{"compound": "monoclinic HfO2", "space_group": "P21/c", "system": "Ca on Hf's site, net spin 0 μB at charge 0 and 1 μB at charge -1, in a metastable form at charge -1", "method": "HSE06 hybrid DFT", "remark": "one charge is never the lowest (negative U); from an extrapolated curve; such values missed their lab check", "lattice relaxation energy in charge state 0, starting from the relaxed structure of charge state -1 [eV]": 2.95}